- α-cristobalite SiO2(101) with 2.4 -OSi(CH3)3 nm⁻² and 2.4 OH nm⁻², etch step (*O)Si(CH3)3 + HF(g) + NH3(g) → (*O)SiF(CH3)2 + CH4(g) + NH3(g) (HF replacing CH3, with NH3 as the proton's relay), 1.63 nm² slab cell: transition-state theory on RPBE//r²SCAN+rVV10 (remark: r2SCAN+rVV10 missed its lab check on barriers; a higher saddle may lie on the way) log10 of the surface reaction rate constant in s⁻¹ at 25 °C, from the adsorbed state -24.5, log10 of the surface reaction rate constant in s⁻¹ at 250 °C, from the adsorbed state -8.5, log10 of the surface reaction rate constant in s⁻¹ at 600 °C, from the adsorbed state 0.0
- H-covered Si(001)-2×1, reaction Si2H6(g) + H* → Si2H5* + H2(g) (exchange with a surface group; the molecule's Si atom gives one of its own H atoms to the leaving group, and takes the surface's) at a surface Ge atom next to Si, 2.36 nm² cell: transition-state theory on r²SCAN+rVV10 (remark: not checked against measurements) log10 of the surface reaction rate constant in s⁻¹, starting from the adsorbed state, at 800 °C 4.1
- H-terminated Si(001)-(2×1), reaction GaCl3(g) + H* → GaCl2* + HCl(g) (exchange with a surface group; the two bonds swap partners) at a surface Si atom, in-plane supercell area 2.36 nm²: transition-state theory on r²SCAN+rVV10 (remark: not checked against measurements) log10 of the surface reaction rate constant in s⁻¹, starting from the adsorbed state, at 800 °C 7.8, log10 of the surface reaction rate constant in s⁻¹, starting from the adsorbed state, at 1000 °C 8.6
- β-Si3N4 (0001) surface with NH2 and NH densities of 6.0 and 6.0 nm⁻², respectively, reaction Hf-N-H* + SiH2I2 → Hf-N-SiH2I* + HI (next cycle's ligand exchange; following N-H* + HfCl4 → N-HfCl3* + HCl and then N-HfCl3* + NH3 → N-HfCl2(NH2)* + HCl and then N-HfCl2(NH2)* + NH3 → N-HfCl(NH2)2* + HCl and then N-HfCl(NH2)2* + NH3 → N-Hf(NH2)3* + HCl; the grafted Hf is bonded to one N and two NH2 of the surface), in-plane supercell area 1.50 nm²: transition-state theory on HSE06-D3(BJ)//r²SCAN+rVV10 (remark: r2SCAN+rVV10 missed its lab check on barriers; a higher saddle may lie on the way) log10 of the surface reaction rate constant in s⁻¹, starting from the adsorbed state, at 100 °C -10.1, log10 of the surface reaction rate constant in s⁻¹, starting from the adsorbed state, at 200 °C -5.3, log10 of the surface reaction rate constant in s⁻¹, starting from the adsorbed state, at 300 °C -2.1, log10 of the surface reaction rate constant in s⁻¹, starting from the adsorbed state, at 400 °C 0.1